Simulation summary

crystal  space group  case  functional  result
ordered Sr0.5Ca0.5SnO3  Pmn21, orthorhombic  neutral missing Ca atom, Ca-rich growth conditions  DFT (r2SCAN)  ΔE_f 10.39 eV
BaF4  P21/m  (101) surface, ending in 0.5 F (out of 2 F) over 1.5 F (out of 2 F) and Ba  DFT (r2SCAN)  outward displacement of the outermost F atoms relative to the slab centre 0.07 Å
Gd0.875Ca0.125TiO3  Pnma, orthorhombic  statistically disordered mixed crystal  r²SCAN+U  average magnitude of the local Gd spin moment (atomic spheres) 6.83 μ_B; average magnitude of the local Ti spin moment (atomic spheres) 0.58 μ_B
cubic Y2O3 (110) surface  -  YO2-terminated, with O, 2 Y, O, YO2 and YO3 beneath, from the bulk band edges  hybrid DFT (HSE06)  valence band maximum below the vacuum level 5.98 eV
Mg6Se5S (10-1) surface  C2/m, monoclinic  Mg6Se5S-terminated, with Mg6Se5S beneath  DFT (r2SCAN)  outward displacement of the outermost Mg atoms relative to the slab centre -0.14 Å; outward displacement of the outermost S atoms relative to the slab centre -0.03 Å; outward displacement of the outermost Se atoms relative to the slab centre 0.11 Å
BaAu2(SO4)4 (10-1) surface  C2/m, monoclinic  terminated by 2 O, with 2 O and S2O2 beneath  DFT (r2SCAN)  surface energy 0.17 J/m²
rock-salt ScS  Fm-3m  (111) surface, ending in half a plane of S over Sc  DFT (r2SCAN)  outward displacement of the outermost S atoms relative to the slab centre -0.07 Å
monoclinic Ni3Se4 (001) surface  -  Se-terminated, with Ni beneath  DFT (r2SCAN)  workfunction 5.32 eV